Simulation summary

Calculations on the surface reaction CH$_{3}$C(CH)CC(CH$_{2}$)CH$_{3}$_ads → CH$_{3}$C(CH)CC(CH)CH$_{3}$_ads + H_ads on single-crystal Ru(10$\bar{1}$1) with harmonic transition-state theory on RPBE//rev-vdW-DF2 yield a log₁₀ of the forward rate constant k$_{f}$ (s⁻¹) at 200 °C of 9.3, a log₁₀ of the forward rate constant k$_{f}$ (s⁻¹) at 300 °C of 10.1, a log₁₀ of the forward rate constant k$_{f}$ (s⁻¹) at 400 °C of 10.6 and a base-10 logarithm of the per-site reverse rate constant in s⁻¹ at 300 °C and unit coverages of 5.6.
Calculations on the reaction Mo(CH3NCH2)(N(CH3)2)* → Mo(N(CH3)2)* + CH3NCH2* on Mo(111) with harmonic transition-state theory on rev-vdW-DF2 (remark: this method missed its lab check on barriers) yield a log₁₀ of the forward rate constant k$_{f}$ (s⁻¹) at 200 °C of 6.5, a log₁₀ of the forward rate constant k$_{f}$ (s⁻¹) at 300 °C of 7.7, a log₁₀ of the forward rate constant k$_{f}$ (s⁻¹) at 400 °C of 8.6 and a base-10 logarithm of the per-site reverse rate constant in s⁻¹ at 300 °C and unit coverages of 7.1.
With harmonic transition-state theory on optB88-vdW//rev-vdW-DF2, we obtain for the BH(a) → B(a) + H(a) dissociation step on the Rh(111) facet (remark: the same calculation in rev-vdW-DF2 missed its lab check on barriers) a log₁₀ of the forward rate constant k$_{f}$ (s⁻¹) at 200 °C of 7.5, a log₁₀ of the forward rate constant k$_{f}$ (s⁻¹) at 300 °C of 8.5, a log₁₀ of the forward rate constant k$_{f}$ (s⁻¹) at 400 °C of 9.2 and a base-10 logarithm of the per-site reverse rate constant in s⁻¹ at 300 °C and unit coverages of 10.5.
With harmonic transition-state theory on r2SCAN+rVV10//rev-vdW-DF2, we obtain for the reaction Ir(MeCp)(chd)* → Ir(cyclo[CH2CHCHCHCHCH])(MeCp)* + H* on Ir(111) precovered with 5.6 NH per nm² (1.61 nm² cell, chd: 1,3-cyclohexadiene) (remark: the same calculation in rev-vdW-DF2 missed its lab check on clean surfaces' barriers; the layer has a lower arrangement that the search missed; the search may have missed a lower arrangement of the layer; may be too fast, as any rise to the separated fragments isn't counted) a log₁₀ of the forward rate constant k$_{f}$ (s⁻¹) at 200 °C of 2.2, a log₁₀ of the forward rate constant k$_{f}$ (s⁻¹) at 300 °C of 4.0, a log₁₀ of the forward rate constant k$_{f}$ (s⁻¹) at 400 °C of 5.2 and a log10 of the unblocked reaction probability per gas-surface encounter at 300 °C (no blocking by the layer) of -3.8.
Calculations on CH$_{3}$NC(CH$_{2}$)NCH$_{3}$* dissociation to CH$_{3}$NCNCH$_{3}$* and CH$_{2}$* on Si-precovered, Si-terminated CoSi$_{2}$(111) (16.1 added atoms/nm²) (A = 1.12 nm²) with harmonic transition-state theory on r2SCAN+rVV10//rev-vdW-DF2 (remark: the same calculation in rev-vdW-DF2 missed its lab check on clean surfaces' barriers; the barrier may be too high, as the path starts above the reactants' lowest state; the surface itself rearranges) yield a log₁₀ of the forward rate constant k$_{f}$ (s⁻¹) at 200 °C of -8.2, a log₁₀ of the forward rate constant k$_{f}$ (s⁻¹) at 300 °C of -4.3, a log₁₀ of the forward rate constant k$_{f}$ (s⁻¹) at 400 °C of -1.6 and a base-10 logarithm of the per-site reverse rate constant in s⁻¹ at 300 °C and unit coverages of 4.6.